| compound | symmetry | system | method | remark | result |
|---|---|---|---|---|---|
| β-gallium oxide | No. 12 | Al-on-Ga substitution adjacent to an Al-on-Ga substitution | PBE0 | - | E_bind (> 0 is attractive) for (Al_Ga–Al_Ga) (q = 0) formed from Al_Ga (q = 0) + Al_Ga (q = 0) 0.00 eV |
| diamond cubic silicon | No. 227 | substitutional Pt atom adjacent to a C interstitial | DFT-HSE06 | Pt_Si–C_i(0) can rearrange into a lower defect; the host may rearrange around Pt_Si–C_i(0); Pt_Si–C_i can rearrange into a lower defect | E_bind (> 0 is attractive) for (Pt_Si–Cᵢ) (q = 0) formed from Pt_Si (q = 0) + Cᵢ (q = 0) 1.63 eV |
| monoclinic HfO2 | P21/c | Al on Hf's site next to interstitial F | DFT-HSE06 | Al_Hf–F_i(0) can rearrange into a lower defect; Al_Hf–F_i can rearrange into a lower defect; the host may rearrange around F_i(0); F_i can rearrange into a lower defect | E_bind (> 0 is attractive) for neutral pair from neutral constituents 2.14 eV |
| monoclinic zirconia | No. 14 | Ga-on-Zr substitution adjacent to a Si-on-Zr substitution | DFT-HSE06 | the host may rearrange around Ga_Zr–Si_Zr(+1) | E_bind (> 0 is attractive) for (Ga_Zr–Si_Zr) (q = +1) formed from Ga_Zr (q = 0) + Si_Zr (q = +1) 0.83 eV |
| zirconium silicate | No. 141 | F-on-O substitution adjacent to a La-on-Zr substitution | DFT-r2SCAN | F_O–La_Zr(-2) has rearranged away from the named sites; the host may rearrange around F_O–La_Zr(-2); the host may rearrange around F_O(-1) | E_bind (> 0 is attractive) for (F_O–La_Zr) (q = -2) formed from F_O (q = -1) + La_Zr (q = -1) 0.04 eV |
| α-quartz silica | - | Hf-on-Si substitution adjacent to interstitial O | DFT-HSE06 | Hf_Si–O_i(+1) is lower with its parts further apart | E_bind (> 0 is attractive) for (Hf_Si–Oᵢ) (q = +1) formed from Hf_Si (q = 0) + Oᵢ (q = +1) 0.63 eV |
| IGZO | No. 10 | N-on-O substitution adjacent to a Si-on-Ga substitution, modeled as an ordered alloy | PBE0 | - | E_bind (> 0 is attractive) for (N_O–Si_Ga) (q = +1) formed from N_O (q = 0) + Si_Ga (q = +1) 0.02 eV; E_bind (> 0 is attractive) for (N_O–Si_Ga) (q = 0) formed from N_O (q = -1) + Si_Ga (q = +1) 0.64 eV |
| alpha-gallium nitride | - | gallium–nitrogen divacancy | DFT-r2SCAN | - | E_bind (> 0 is attractive) for (Va_Ga–Va_N) (q = +3) formed from Va_Ga (q = +1) + Va_N (q = +2) 1.77 eV; E_bind (> 0 is attractive) for (Va_Ga–Va_N) (q = +1) formed from Va_Ga (q = 0) + Va_N (q = +1) 1.82 eV; E_bind (> 0 is attractive) for (Va_Ga–Va_N) (q = 0) formed from Va_Ga (q = -1) + Va_N (q = +1) 2.06 eV; E_bind (> 0 is attractive) for (Va_Ga–Va_N) (q = -1) formed from Va_Ga (q = -2) + Va_N (q = +1) 2.61 eV; E_bind (> 0 is attractive) for (Va_Ga–Va_N) (q = -2) formed from Va_Ga (q = -3) + Va_N (q = +1) 3.01 eV |